cesium tribromocuprate(II) (No. 20) by r2SCAN+rVV10 => formation energy -1.11 eV per atom